First-principles data

| Compound | Space group | Case | Method | Computed band gap [eV] | lab value |
|---|---|---|---|---|---|
| 33R-silicon carbide | R3m, #160 | +1% isotropic strain within the (11-20) plane | DD-r²SCANH | 3.0 | unstrained SiC (33R, R3m): band gap 3.0 eV (4.2 K) |
| Hf2PTe2 | C2/m | - | rVV10 | 0.0 | - |
| PbCO2Cl | C2/m, #12 | -2% isotropic strain within the (010) plane | PBEsol | 2.7 | - |
| BaTiN2 | I-42d, #122 | - | r²SCAN+SOC | 2.1 | - |